The Hf–Hf complex (Hf_{Y}–Hf_{Y}) in cubic Y2O3 (charge 0, on the Y site with 6 O at 2.25 to 2.33 Å, atom: Hf with 5 O at 2.06 to 2.34 Å, part of the defect) was studied in PBEsol ΔSCF on r2SCAN geometries (remark: such values missed their lab check, which had only other elements; the frozen core may make Hf's shifts 10 to 20% too large), where its Hf 4f binding energy minus that of hafnium substituting for yttrium in charge state +1 equals -1.24 eV.
a Ga dangling bond (backed by two As and one O) near the interface of Al2O3 on cation-terminated In0.5Ga0.5As(001) (0.5 Å into the In0.5Ga0.5As from interface 1, the upper cation-terminated (001) face of In0.5Ga0.5As against Al2O3, total charge 0, reaction: among the atoms of Ga• + HCl, a step that breaks As-In, In-O, O-Al and Cl-H and forms In-O, In-Cl, Ga-H and Al-O) was studied in HISS (remark: one path at one site in one model; the reactants have a lower arrangement; not checked against measurements), where its E_FS − E_IS equals -0.77 eV.